According to ωB97X-D3(BJ), the NbF₅ + SiH₂I₂ → NbF₄I + SiH₂FI ligand-exchange transition state in the gas phase (on the singlet potential energy surface) has a Nb-F distance (breaking bond) of 2.13 Å, a Nb-F Mayer bond order (breaking bond) of 0.33, a Si-I distance (breaking bond) of 2.75 Å, a Si-I Mayer bond order (breaking bond) of 0.59, a Nb-I distance (forming bond) of 2.80 Å and a Nb-I Mayer bond order (forming bond) of 0.76.
At the transition-state theory on r²SCAN+rVV10 level, the reaction Ru(tmm)(CO)3 → Ru(tmm)(CO)2* + CO* (Ru(tmm)(CO)3 = tricarbonyl(trimethylenemethane)ruthenium) on bare TiN(100) (1.16 nm² cell, gas at 10 Pa) (remark: this method missed its lab check on sticking probabilities) shows a Arrhenius activation energy of the reaction from the adsorbed state (250 °C) of 0.74 eV, a log10 of the prefactor of the reaction from the adsorbed state in s⁻¹ (250 °C) of 13.1, a log10 of the rate constant of the reaction from the adsorbed state in s⁻¹ (250 °C) of 6.0, a log10 of the reverse rate constant in s⁻¹ (250 °C) of 4.4 and a log10 of the forward rate per site in s⁻¹, ignoring the reverse reaction (250 °C) of 4.1.
According to rev-vdW-DF2, the reaction Ir(EtCp)* + O* → Ir* + cyclo[C(CH2CH3)(O)CHCHCHCH]* on Ir(111) (remark: the saddle is only one stage's, and another may be higher; the barrier may be too low, as DFT didn't follow the whole path; DFT didn't follow the whole path) has a Ir-C distance in the transition state (breaking bond) of 2.86 Å, a C-O distance in the transition state (forming bond) of 1.46 Å, a magnitude of the transition state's imaginary frequency (rigid slab) of 50 cm-1, a net Bader charge on the adsorbate in the transition state of -0.62 e and a zero-point correction to the forward barrier of -0.02 eV.
According to r²SCAN+rVV10//rev-vdW-DF2, WO2Cl2 adsorbed on Si-terminated tetragonal WSi2(112) (remark: the same calculation in rev-vdW-DF2 missed its lab check on binding energies) has a harmonic free energy of adsorption at 10 Pa (200 °C) of -1.89 eV, a harmonic free energy of adsorption at 10 Pa (300 °C) of -1.60 eV and a harmonic free energy of adsorption at 10 Pa (400 °C) of -1.32 eV.
According to PBEsol + Boltzmann transport with electron-phonon scattering, Heusler Ga₂IrLi (remark: the same calculation in r2SCAN missed its lab check on Hall coefficients for a constant mean free path) has an ordinary weak-field Hall coefficient at 295 K (negative if electron-like) of 1.09 ×10⁻¹⁰ m³/C and a phonon-limited Hall mobility at 295 K of 6.5 cm²/(V s).
At the LAK ΔSCF on r²SCAN geometries level, the O atom (of those within 4 Å) whose 1s level changes most at an O vacancy (charge +2) in non-crystalline In-Zn oxide of metal composition In:Zn = 1:5 (remark: not checked against measurements; a learned potential made the glass; without the cell's charged background, about 0.2 eV higher per unit of positive charge; some sites include a lasting rearrangement of the glass) shows a core-level O 1s binding-energy shift (relative to its element's mean in the defect-free film, mean over 8 sites) of 0.09 eV, a core-level O 1s binding-energy shift (relative to its element's mean in the defect-free film, lowest of 8 sites) of -0.68 eV, a core-level O 1s binding-energy shift (relative to its element's mean in the defect-free film, highest of 8 sites) of 0.72 eV, a core-level O 1s binding-energy shift (relative to its element's mean in the defect-free film, mean over the 3 sites where it's bonded to 1 In and 3 Zn) of 0.23 eV and a core-level O 1s binding-energy shift (relative to its element's mean in the defect-free film, mean over the 4 sites where it's bonded to 4 Zn) of 0.17 eV.
At the r²SCAN-D4/SMD//B3LYP-D4 with no outer waters level, the aqueous equilibrium [Bi(H2O)8]³⁺ + C2H4NO2⁻ ⇌ [Bi(C2H5NO2)(OH)(H2O)3]²⁺ + 4 H2O (ligand, in any protonation state: glycinate) (remark: the same calculation in ωB97M-V/SMD missed its lab check; the method's mean absolute error on like measurements is 8.8 log units) shows a log10 of the binding constant at 25 °C of 19.5.
According to B2GP-PLYP-D3(BJ)//ωB97X-D3(BJ), gaseous RhCl(OH) (name: chloro(hydroxo)rhodium) (remark: the doublet is spin-contaminated, so the true gap may differ much) has an electronic energy of the doublet relative to the quartet of 0.37 eV.
At the DFT (r2SCAN) level, an O atom (bonded to 2 Ga and 1 Zn; 3.70 Å from the defect) at interstitial H (charge -1; as H on metal; nearest metals In at 1.8 Å, In at 2.6 Å, In at 3.2 Å, In at 3.4 Å and Ga at 3.4 Å) in a-In–Ga–Zn–O with cation ratio In:Ga:Zn = 1:2:1 (remark: not checked against measurements; a learned potential made the glass; usually not the lowest form at this charge; without the cell's charged background, about 0.2 eV higher per unit of positive charge; with the core hole its sign may differ) shows an initial-state O 1s binding-energy shift (relative to its element's mean in the defect-free film) of 0.30 eV and an initial-state O 1s binding-energy shift (relative to the same atom without the defect) of -0.06 eV.
According to ωB97M-V//ωB97X-D3(BJ), the gas-phase dissociative electron attachment e⁻ + Si(vinyl)F3 → Si(vinyl)F2⁻ + F (remark: not checked against measurements) has a thermochemical threshold energy at 0 K of 5.15 eV.
At the r²SCAN+rVV10 on rescaled r²SCAN geometries level, a H interstitial in Ta₂C (space group P3̄m1) (1 bar H₂ atmosphere, in the absence of compound formation) (remark: not checked against measurements; beyond the dilute limit, so only a formal value) shows a log10 of the solubility in H atoms per host atom (100 °C) of -1.0.
At the one-shot HSE06 on r²SCAN+rVV10 orbitals and geometries level, an isolated slab with 6 metal-atom layers built from bulk P42/nmc Hf₀.₅Zr₀.₅O₂ in the (110) orientation (indexed on a 3.6 × 3.6 × 5.2 Å cell, Hf and Zr in alternate planes, 2×1 cell, bare, held to its symmetry) (remark: not checked against measurements; keeps its phase only while its symmetry is held; the k-mesh can miss a band edge) shows an electron affinity (from the bulk band edge, mean of both faces) of 2.85 eV.
At the transition-state theory on rev-vdW-DF2//r²SCAN+rVV10 level, (tert-butylimido)tris(dimethylamido)tantalum adsorbed on amorphous SiO₂ surface bearing 4.1 OH groups per nm² (1.45 nm² surface unit cell, gas-phase pressure of 10 Pa) (remark: not checked against measurements; one patch of a glass that a learned potential made; the slab has a lower form) shows a log10 of the equilibrium fractional coverage by the intact molecule, ignoring reactions (250 °C) of -4.2.
At the RPBE//rev-vdW-DF2 level, an adlayer of acac on Si-terminated IrSi(011) (axes b < a < c) (1.57 nm² cell, acac: acetylacetonate) (remark: not checked against measurements) shows a mean formation energy per adsorbate (0.6 per nm², against CH4(g), H2O(g) and H2(g)) of 5.89 eV, a mean formation energy per adsorbate (1.3 per nm², against CH4(g), H2O(g) and H2(g)) of 5.86 eV, a mean formation energy per adsorbate (1.9 per nm², against CH4(g), H2O(g) and H2(g)) of 5.71 eV, a mean formation energy per adsorbate (2.5 per nm², against CH4(g), H2O(g) and H2(g)) of 5.66 eV, a mean formation energy per adsorbate (3.2 per nm², against CH4(g), H2O(g) and H2(g)) of 6.21 eV and a mean formation energy per adsorbate (5.1 per nm², against CH4(g), H2O(g) and H2(g)) of 7.00 eV.
At the HSE06-D3(BJ) on r²SCAN+rVV10 geometries level, an untwisted (0°) bilayer of HfSe₂ atop ZrSe₂ with the bottom-to-top stacking sequence AbC BcA (stacking written from the bottom layer up, anion sites capitalized, lattice mismatch fully accommodated by strain) (remark: not checked against measurements) shows an electrostatic potential step (vacuum above minus below) of 13.3 mV.
At the rev-vdW-DF2 level, the reaction Ru(hfac)2* + O* → Ru(CF3C(O)CC(CF3)O)(hfac)* + OH* on Ru(0001) (hfac: hexafluoroacetylacetonate) (remark: this method puts whole depositions too far uphill) shows a reaction energy (each species adsorbed separately) of 0.88 eV.
At the r²SCAN ΔSCF level, a defect pair of Si substituting for Hf and F substituting for O in monoclinic HfO₂ (space group P2₁/c) (charge +1, on the O site with 3 Hf at 2.04 to 2.14 Å, atom: F with 2 Hf at 2.12 to 2.22 Å, 3 O at 2.54 to 2.75 Å and 1 Si at 2.57 Å, part of the defect) (remark: such values missed their lab check, which had only other elements) shows a core-level F 1s binding-energy shift (relative to F on O's site at charge +1) of -1.10 eV, an initial-state part of the F 1s shift (relative to F on O's site at charge +1) of -0.98 eV and a final-state (screening) part of the F 1s shift (relative to F on O's site at charge +1) of -0.12 eV.
According to RPBE-D3//r²SCAN+rVV10, N₂ on bare TiO₂ anatase (101) (adsorbed as the whole molecule, 0.86 per square nanometre) has an adsorption energy (negative if bound) of -0.22 eV.
According to transition-state theory on r²SCAN+rVV10, the reaction AlMe2(OiPr) → C5H12AlO* + H* (by C-H scission; AlMe2(OiPr) = isopropoxodimethylaluminium) on bare Cu(111) surface (0.88 nm² surface unit cell, gas-phase pressure of 10 Pa) (remark: this method missed its lab check on sticking probabilities; assumes that the H is carried off) has a log10 of the net rate per site in s⁻¹, ignoring competing reactions (150 °C) of 4.3, a log10 of the net rate per site in s⁻¹, ignoring competing reactions (250 °C) of 4.3, a log10 of the net rate per site in s⁻¹, ignoring competing reactions (350 °C) of 4.3 and a log10 of the net rate per site in s⁻¹, ignoring competing reactions (450 °C) of 4.1.
At the DFT (r2SCAN) level, N_O in a-InGaZnO₄ (charge +1, as N bonded to an O, with O bonded to Zn at 2.10 Å, In at 2.12 Å, and N bonded to Ga at 1.92 Å, Zn at 1.99 Å, In at 2.17 Å) (remark: a learned potential made the glass) shows a O-N bond length of 1.494 Å, a highest harmonic wavenumber of the defect's atoms, with the host held of 848 cm-1, a Bader charge of that O of -0.89 e and a Bader charge of that N of -0.89 e.
At the r²SCAN+rVV10//rev-vdW-DF2 level, the dissociation of BH₂N(C(CH₃)(NCH(CH₃)₂))(CH(CH₃)₂)* into iPr-amd* and BH₂* on the Co(0001) surface (iPr-amd: N,N'-diisopropylacetamidinate) (remark: the same calculation in rev-vdW-DF2 missed its lab check) shows an activation barrier from the adsorbed reactant of 1.08 eV and an energy of the transition state relative to the gas-phase reactant of -1.58 eV.
According to CCSD(T)//PBE0-D3(BJ), the gas-phase reaction CF4 → CF3 + F has a reaction enthalpy at 298 K of 540.4 kJ/mol.
At the DFT (r2SCAN) level, interfacial Co in the Ru(0001)/Ti-TiN(111) coincidence interface (Ti-terminated TiN) (one impurity atom per 1.01 nm², near-coincidence match of 16:13 surface cells, in-plane rotation 13.9°, misfit accommodated by straining TiN 0.3% and 0.3%) (remark: not checked against measurements; an idealized interface, with no sites tried inside the TiN; the conductor would break within itself first) shows a free-surface segregation energy from a substitutional site in bulk Ru (negative if bound) (solute on the TiN fracture surface) of 0.08 eV.
At the rev-vdW-DF2 on r²SCAN+rVV10 geometries level, one Al atom on free-standing graphene with a 21.8° tilt boundary of pentagons and heptagons (remark: the same calculation in r2SCAN+rVV10 missed its lab check) shows a binding energy (at its deepest site, against the free atom, positive if bound) of 1.84 eV, an energy relative to the free atom (at the transition state for passing through) of 3.54 eV, an energy relative to an adatom on the pristine sheet (at its deepest site) of -0.70 eV and an energy relative to an adatom on the pristine sheet (at the transition state for passing through) of 4.68 eV.